crystal, case, functional, remark, result
"antipolar o-ZrO₂ (100) film (Pbca, freestanding, 6 cation layers thick)", "surface cell repeated 2 by 1, nothing adsorbed, indexed using cell edges of 10.1, 5.3 and 5.1 Å", LDA on r²SCAN+rVV10 geometries, not checked against measurements, surface energy (mean of both faces) 1.91 J/m2; energy relative to the bulk monoclinic (P21/c) phase 558.9 meV per cation; energy of the crystal that it was cut from relative to the bulk monoclinic (P21/c) phase 26.4 meV per cation; magnitude of the difference between its faces' vacuum levels 0.00 eV
"freestanding HfO₂ membrane with (1̄01) faces and 8 cation layers, derived from the monoclinic P21/c polymorph", "O → 2 F substitution, 2 per 35 Å² on each side", r²SCAN+rVV10, not checked against measurements, "surface energy (mean of both faces, relative to the crystal and free HF and H2O at 0 K) -0.34 J/m2; energy relative to the bulk monoclinic (P21/c) phase and free HF and H2O at 0 K -90.7 meV per cation; energy change from the bare film (per O replaced by 2 F, taking up HF and giving off H2O, negative if favorable) -2.366 eV; magnitude of the difference between its faces' vacuum levels 0.00 eV; change in ionisation energy from the bare film (from the bulk band edge, mean of both faces) 2.23 eV"